Computed values

an N vacancy with added 2 H near the interface of Al2O3 on GaN(0001), 1.5 Å into the GaN from interface 1, the Ga face, (0001), of GaN against Al2O3 | HISS (remark: one site in one model; shallow levels aren't counted; the passivant doesn't stay bonded at the defect; the defect moves or rebonds away from this site; includes a wider rearrangement of the stack; its depth differs with its charge) | energetically favoured charge state with E_F at the top of the GaN valence band 5 e | thermodynamically stable charge state at E_F = E_CBM in GaN -1 e
near-interface O vacancy in Al₂SiO₅/GaN(0001), GaN(0001̄) N-face/amorphous Al₂SiO₅, interface 2, 3.7 Å into the Al₂SiO₅, site with 1 Al + 1 Si nearest neighbours | TASK (remark: one site in one model; shallow levels aren't counted; includes a wider rearrangement of the stack; a lower structure may be missing) | energetically favoured charge state with E_F at the top of the GaN valence band 2 e | thermodynamically stable charge state at E_F = E_CBM in GaN 0.00 e
a Ga dangling bond (backed by three N) with added O near the interface of SiO2 on the polar faces of GaN, 0.7 Å into the GaN from interface 1, the Ga face, (0001), of GaN against SiO2 | r²SCAN (remark: one site in one model; shallow levels aren't counted; a lower structure may be missing; the passivant also bonds to other atoms) | energetically favoured charge state with E_F at the top of the GaN valence band 1 e | thermodynamically stable charge state at E_F = E_CBM in GaN -1 e
Ga at the Si site near the Si₃N₄-on-GaN polar-face interfaces, 1.7 Å deep in a-Si₃N₄ on Ga-face GaN (0001), interface 1, 4 N neighbours | TASK (remark: one site in one model; shallow levels aren't counted) | energetically favoured charge state with E_F at the top of the GaN valence band 0.00 e | thermodynamically stable charge state at E_F = E_CBM in GaN -1 e
interstitial O in the near-interface region of the HfO₂/GaN(0001) system, 0.5 Å into the GaN from interface 1, the Ga face, (0001), of GaN against HfO2, bonded to 4 Ga at charge +1, bonded to 1 Ga + 1 Hf + 1 N at charge 0 | r²SCAN (remark: one site in one model; shallow levels aren't counted; includes a wider rearrangement of the stack; the defect moves or rebonds away from this site; its depth differs with its charge) | energetically favoured charge state with E_F at the top of the GaN valence band 1 e | thermodynamically stable charge state at E_F = E_CBM in GaN 0.00 e